Simulation summary

C3Si2 (space group R3m), +1% biaxial strain in the (0001) plane; PBEsol; strain normal to the (0001) plane -0.221 %
SrPbF4 (space group R-3m, No. 166), -2% isotropic strain within the (0001) plane; PBE; strain normal to the (0001) plane 2.119 %
TiSi2C3 (space group P3m1, No. 156), -4.5% isotropic strain within the (0001) plane; PBEsol; strain normal to the (0001) plane 2.127 %
t-tellurium, -2% isotropic strain within the (0001) plane; PBE; strain normal to the (0001) plane 1.288 %
rhombohedral bismuth iron oxide (space group R3c, No. 161), -0.5% isotropic strain within the (0001) plane; PBE; strain normal to the (0001) plane 0.363 %
CaMn4O8 (space group R-3m, No. 166), -0.5% isotropic strain within the (0001) plane; PBEsol; strain normal to the (0001) plane 0.359 %
ScIn2GaO6 (space group R3, No. 146), +2.4% isotropic strain within the (0001) plane; PBE; strain normal to the (0001) plane -2.063 %
In3GaSe3S (space group P3m1, No. 156), -1% isotropic strain within the (0001) plane; PBE+D3(BJ); strain normal to the (0001) plane 0.634 %
Zr4SSe6Te (space group P3m1, No. 156), +0.5% isotropic strain within the (0001) plane; PBE+D3(BJ); strain normal to the (0001) plane -0.222 %
InGaO3 (space group R3c, No. 161), -0.8% isotropic strain within the (0001) plane; PBEsol; strain normal to the (0001) plane 0.717 %
TiPdGe (space group P-62m, No. 189), -1.5% isotropic strain within the (0001) plane; PBE; strain normal to the (0001) plane 1.938 %
In2GaAlO6 (space group R3, No. 146), +1.6% isotropic strain within the (0001) plane; PBE; strain normal to the (0001) plane -1.267 %
Sn2S2SeTe (space group P3m1, No. 156), +2% isotropic strain within the (0001) plane; PBE+D3(BJ); strain normal to the (0001) plane -1.926 %
CuPt-ordered GaAlAs2, +1% isotropic strain within the (0001) plane; PBE; strain normal to the (0001) plane -0.440 %
Fe2ScIn3S8 (space group R-3m), +1.5% biaxial strain in the (0001) plane; PBE; strain normal to the (0001) plane -1.261 %
CrTaS2Se2 (space group P3m1, No. 156), +0.75% isotropic strain within the (0001) plane; rev-vdW-DF2; strain normal to the (0001) plane -0.352 %
TiTa2NbC4 (space group R3m, No. 160), +1% isotropic strain within the (0001) plane; PBEsol; strain normal to the (0001) plane -0.667 %
TlGaSeTe (space group P3m1), -1.2% biaxial strain in the (0001) plane; PBE+D3(BJ); strain normal to the (0001) plane 0.952 %
TaMoSe2Te2 (space group P3m1, No. 156), +0.8% isotropic strain within the (0001) plane; rev-vdW-DF2; strain normal to the (0001) plane -0.315 %
Mn2FeTe3 (space group R-3c, No. 167), +1.5% isotropic strain within the (0001) plane; PBEsol; strain normal to the (0001) plane -0.122 %
PbSi4C5 (space group R3m, No. 160), +1.2% isotropic strain within the (0001) plane; PBE; strain normal to the (0001) plane -0.270 %
AlBN2 (space group P3m1, No. 156), -4.5% isotropic strain within the (0001) plane; PBEsol; strain normal to the (0001) plane 1.533 %
CdI2-type magnesium diiodide (space group P-3m1, No. 164), -0.8% isotropic strain within the (0001) plane; r2SCAN+D3(BJ); strain normal to the (0001) plane 0.442 %
Hf2CN (space group R-3m, No. 166), -1% isotropic strain within the (0001) plane; PBEsol; strain normal to the (0001) plane 0.617 %
Pd6Ge2Si (space group P-62m, No. 189), +3.6% isotropic strain within the (0001) plane; PBE; strain normal to the (0001) plane -6.094 %
Zn2NCl (space group R3m, No. 160), +2% isotropic strain within the (0001) plane; PBE+D3(BJ); strain normal to the (0001) plane -1.120 %
WReS2Se2 (space group P-6m2), +1.5% biaxial strain in the (0001) plane; r2SCAN+D3(BJ); strain normal to the (0001) plane -1.333 %
TaMoS4 (space group P-6m2), +1% biaxial strain in the (0001) plane; PBE+D3(BJ); strain normal to the (0001) plane -0.236 %
MoReSn2S8 (space group P3m1, No. 156), +1.5% isotropic strain within the (0001) plane; PBE+D3(BJ); strain normal to the (0001) plane -0.561 %
Al6As5Sb (space group P3m1, No. 156), -0.5% isotropic strain within the (0001) plane; PBE; strain normal to the (0001) plane 0.244 %
H2CdO2 (space group P-3m1, No. 164), +1% isotropic strain within the (0001) plane; r2SCAN+D3(BJ); strain normal to the (0001) plane -0.907 %
SnGe2Si2 (space group R3m, No. 160), -2.4% isotropic strain within the (0001) plane; PBE; strain normal to the (0001) plane 1.581 %